Compound; Space group; System; Theory; Remark; Result
C₁₅H₁₃N₅O₂; Pc, no. 7; -; r2SCAN+rVV10 shifted to the HSE06 gap; -; "refractive index at long wavelengths 1.83; electronic permittivity 3.34; refractive index at 589 nm 1.91; birefringence at long wavelengths 0.289; birefringence at 589 nm 0.348; Abbe number 13"
KNaGa2Cl8; R-3; -; r2SCAN+rVV10; -; band centre from the valence band top (filled shells, Cl 3p) -1.18 eV
CsZnO; Immm, no. 71; -; r2SCAN+rVV10; -; "electron mass (along b) 0.62 m_e; electron mass (along a) 2.4 m_e; electron mass (along c) 21 m_e"
Sc3Ru3Sn2Si; P-62m; -; r2SCAN; -; "field gradient Vzz (Sc) 0.86 ×10²¹ V/m²; field gradient's asymmetry (Sc) 0.22; quadrupole coupling size (Sc) 4.55 MHz; highest NQR line (Sc) 0.971 MHz; field gradient Vzz (Ru) 5.30 ×10²¹ V/m²; field gradient's asymmetry (Ru) 0.17"
YbThGe₂O₇; C2, no. 5; -; HSE06; -; computed band gap 0.9 eV
C₁₀H₁₀Cl₄N₆Zn; Cmc2₁, no. 36; -; r2SCAN+rVV10; -; volume 13 Å³/atom
Pt6Zn3Ga; P21/m; -; r2SCAN; -; "field gradient Vzz (Ga) -4.31 ×10²¹ V/m²; field gradient's asymmetry (Ga) 0.76; quadrupole coupling size (Ga) 17.8 MHz; highest NQR line (Ga) 9.73 MHz"
Ag₂RhV₂S₆; P1̄, no. 2; -; r2SCAN; -; largest spin moment within a sphere 1.36 μB
NiCu2Sn4; C2/m; -; r2SCAN; -; states at the Fermi level 0.33 per eV per atom
CaPdSn₃; I4mm, no. 107; -; r2SCAN; -; resistivity times mean free path along worst axis 27.8 ×10⁻¹⁶ Ω m²
C4H2KN3O; P21/c; -; r2SCAN+rVV10; -; "elastic constant (C44) 13.0 GPa; elastic constant (C55) 8.9 GPa; elastic constant (C66) 1.5 GPa; elastic constant (C15) -3.2 GPa; elastic constant (C25) -3.0 GPa; elastic constant (C35) -2.6 GPa"
LiBa₂GaS₄; P2₁/m, no. 11; -; r2SCAN+rVV10; -; "hole mass (along b) 0.32 m_e; hole mass (at 3° from the normal to the bc plane) 2.7 m_e; hole mass (at 3° from c) 6.2 m_e"
Y₂Ru₂In₃; C2/m, no. 12; 99Ru Mössbauer spectroscopy; r2SCAN; -; "isomer shift against Ru metal (Ru) -0.36 mm/s; quadrupole coupling (Ru) -0.63 mm/s; field gradient Vzz (Ru) -8.07 ×10²¹ V/m²; field gradient's asymmetry (Ru) 0.86"
Y6CP2Te3; C2/m; -; r2SCAN; -; "elastic constant (C44) 60.3 GPa; elastic constant (C55) 61.6 GPa; elastic constant (C66) 55.3 GPa; elastic constant (C15) -16.5 GPa; elastic constant (C25) 16.6 GPa; elastic constant (C35) 0.3 GPa"
La₃CeCu₂O₈; P4mm, no. 99; -; r2SCAN+U; -; "plasma frequency 2.56 eV; rms Fermi velocity 3.59 ×10⁵ m/s; resistivity times mean free path 40.8 ×10⁻¹⁶ Ω m²; lowest plasma frequency 0.04 eV; highest plasma frequency 3.13 eV; resistivity times mean free path along best axis 27.2 ×10⁻¹⁶ Ω m²"
La₂ZnIn; Pmm2, no. 25; -; r2SCAN; -; "nearest neighbours (Zn–In) 3.26 Å; nearest neighbours (La–In) 3.29 Å; nearest neighbours (La–Zn) 3.30 Å"
La₃AgSiTe₇; P6₃, no. 173; -; r2SCAN+rVV10; -; "shear modulus 24.4 GPa; Young's modulus 62.4 GPa; Poisson ratio 0.28; density 6.34 g/cm³; hydrostatic bulk modulus 46.6 GPa; universal anisotropy index 0.01"
Fr2PuF6; P-3m1; -; r2SCAN; -; magnetisation 0.24 T
C13H17N7O; P-1; -; r2SCAN+rVV10 shifted to the HSE06 gap; -; "refractive index at long wavelengths 1.78; electronic permittivity 3.16; refractive index at 589 nm 1.83; birefringence at long wavelengths 0.428; birefringence at 589 nm 0.493; Abbe number 20"
FrW₂O₆; I4₁/amd, no. 141; -; r2SCAN+U; -; "sizes of spin moments (with spin-orbit coupling, W) 0.23 μB; net spin moment (with spin-orbit coupling) 0.87 μB per formula unit"
Cr3Si-type Mo₃Sn; -; -; r2SCAN; metallic, and in good metals electrons carry most of the heat; "electronic thermal conductivity by Wiedemann Franz at 300 K 41 W/(m K); bulk over shear modulus 2.08; longitudinal sound speed 6.08 km/s; transverse sound speed 3.29 km/s; mean sound speed 3.67 km/s; Debye temperature 430 K; minimum lattice thermal conductivity 1.1 W/(m K)"
RbHPo; Amm2, no. 38; -; r2SCAN+rVV10; -; "reflectance (450 nm) 39 %; reflectance (550 nm) 41 %; reflectance (633 nm) 40 %; reflectance (650 nm) 40 %"
Na₃UO₄; I4/mmm, no. 139; -; HSE06; -; computed least direct gap 3.77 eV
Cs3SrSn2Cl9; P-3m1; -; r2SCAN+rVV10; -; "hole mass (in the ab plane) 0.50 m_e; hole mass (along c) 0.56 m_e"